Calculated properties

Crystal; Symmetry; Functional; E_f [eV/atom]
SrMg2As2; I4/mmm; PBE; -0.85
CsFeCu3As2; Pnma; r²SCAN+rVV10; -0.21
Cs2BiCrS4; R-3m; r²SCAN+rVV10; -1.02
Ba2ScPaO6; Fm-3m; r2SCAN; -3.66
KMgAlH6; P312; HSE06; -0.22
Cs3Cu2(ClO4)Cl6; Cm; r2SCAN; -1.12
LiOH·4H2O; P1; r2SCAN; -1.13
KGaCr2O8; C2/m; r2SCAN; -1.97
C3O3N3Cl3; P1; r²SCAN+D4; -0.30
Th2(CN2)N2; P-3m1; r²SCAN+rVV10; -1.50
CoB2; Pnma; r2SCAN; 0.07
CaBiO2Br; P21/m; r2SCAN; -2.12
CsFeCrO4; I-4; PBE; -1.74
CsRbAgF6; I-4m2; r2SCAN; -2.02
Cs2Li2Pb5; Amm2; r2SCAN; -0.19
Ca2Pt9B5; Cm; r2SCAN; -0.57